DFT results

crystal; symmetry; functional; remark; ΔH_mix relative to AgAlS2 (I-42d) and AgAlSe2 (I-42d) [meV atom⁻¹]
AlAgSeS; #24; r²SCAN; doubtful: the cell and its end members may not have kept one structure; 4.661